First-principles data

1. cluster of 2 Rh atoms on TiN(111) where the next N layer is replaced in full by O, lowest-energy isomer identified, without surface reaction: RPBE (remark: the same calculation in r2SCAN+rVV10 missed its lab check; rests on an intact structure that is metastable against reacting with the surface; an idealized termination) Eb/n relative to isolated adatoms (positive = attractive) 0.24 eV, E_detach (one atom to an isolated adatom) 0.47 eV, energy per metal atom referenced to the bulk phase of the metal 3.15 eV, E_bind per atom, free-atom reference (positive = stable) 1.84 eV
2. 6-atom Cu cluster on α-SiO2(101) (cristobalite) with a surface F density of 4.9 nm⁻², lowest-energy isomer identified, without surface reaction: r2SCAN+rVV10 (remark: this method missed its lab check) Eb/n relative to isolated adatoms (positive = attractive) 1.98 eV, E_detach (one atom to an isolated adatom) 2.91 eV, energy per metal atom referenced to the bulk phase of the metal 1.93 eV, E_bind per atom, free-atom reference (positive = stable) 2.21 eV, energy cost of dividing into two surface-bound clusters with 4 and 2 atoms 2.65 eV, energy cost of dividing into two surface-bound clusters with 3 and 3 atoms 3.70 eV
3. Rh cluster with 6 atoms on Ru(0001), lowest-energy isomer identified, without surface reaction: r2SCAN+rVV10 (remark: this method missed its lab check; the program warned about an electronic state) Eb/n relative to isolated adatoms (positive = attractive) 0.51 eV, E_detach (one atom to an isolated adatom) 0.91 eV, energy per metal atom referenced to the bulk phase of the metal 0.37 eV, E_bind per atom, free-atom reference (positive = stable) 5.42 eV, energy cost of dividing into two surface-bound clusters with 3 and 3 atoms 1.31 eV
4. Mo_2 cluster on the bare (0001) surface of θ-TaN with Ta as the outermost layer, lowest-energy isomer identified, without surface reaction: RPBE (remark: the same calculation in r2SCAN+rVV10 missed its lab check) Eb/n relative to isolated adatoms (positive = attractive) 0.36 eV, E_detach (one atom to an isolated adatom) 0.71 eV, energy per metal atom referenced to the bulk phase of the metal 0.53 eV, E_bind per atom, free-atom reference (positive = stable) 5.12 eV
5. Ta cluster with 6 atoms on Ti(0001), lowest-energy isomer identified, without surface reaction: r2SCAN+rVV10 (remark: this method missed its lab check; the slab's magnetism may be an artefact) Eb/n relative to isolated adatoms (positive = attractive) 1.24 eV, E_detach (one atom to an isolated adatom) 1.61 eV, energy per metal atom referenced to the bulk phase of the metal 1.12 eV, E_bind per atom, free-atom reference (positive = stable) 7.19 eV, energy cost of dividing into two surface-bound clusters with 4 and 2 atoms 2.04 eV, energy cost of dividing into two surface-bound clusters with 3 and 3 atoms 1.14 eV
6. Mo3 supported on H-capped Si(111), with a single H atom per top-layer Si atom, best structure found, including reacted configurations: r2SCAN+rVV10 (remark: this method missed its lab check; it reacts with the surface, and a lower structure may well be missing) Eb/n relative to isolated adatoms (positive = attractive) 1.13 eV, energy per metal atom referenced to the bulk phase of the metal 2.44 eV, E_bind per atom, free-atom reference (positive = stable) 3.55 eV
7. a 2-atom Ni cluster on Ag(111), lowest form found, unreacted with the surface: RPBE (remark: the same calculation in r2SCAN+rVV10 missed its lab check) Eb/n relative to isolated adatoms (positive = attractive) 0.34 eV, E_detach (one atom to an isolated adatom) 0.68 eV, energy per metal atom referenced to the bulk phase of the metal 1.74 eV, E_bind per atom, free-atom reference (positive = stable) 2.39 eV
8. 6-atom Ta cluster on the hydroxylated α-Al2O3(0001) surface (bridging OH density 15.3 nm⁻²), lowest-energy isomer identified, without surface reaction: HSE06+D3(BJ)//r2SCAN+rVV10 (remark: the same calculation in r2SCAN+rVV10 missed its lab check; rests on an intact structure that is metastable against reacting with the surface) Eb/n relative to isolated adatoms (positive = attractive) 3.46 eV, E_bind per atom, free-atom reference (positive = stable) 5.03 eV, energy cost of dividing into two surface-bound clusters with 4 and 2 atoms 6.37 eV